AlInPSb (R3m, No. 160), -1.2% uniaxial strain along [1-100]; PBEsol; cell volume per atom 27.0 Å^3/atom
Ru3Ta2 (I4/mmm, No. 139); PET-OMat-S (machine-learned potential); cell volume per atom 15.9 Å^3/atom
Ag2Cu3Ni (P-3m1, No. 164), -1% uniaxial strain along [0001]; r2SCAN; cell volume per atom 13.3 Å^3/atom
B20 cobalt monogermanide (P213, No. 198); PBEsol; cell volume per atom 11.9 Å^3/atom
V2NbTaO10 (Amm2, No. 38); r²SCAN+D3(BJ); cell volume per atom 15.3 Å^3/atom
V3Ti2CN4 (P-6m2, No. 187); r2SCAN; cell volume per atom 9.1 Å^3/atom
SnSi3 (P3m1), -2% uniaxial strain along [0001]; GFN1-xTB (tight binding); cell volume per atom 23.9 Å^3/atom
AlCuTa (Imma, No. 74); BEEF-vdW; cell volume per atom 14.7 Å^3/atom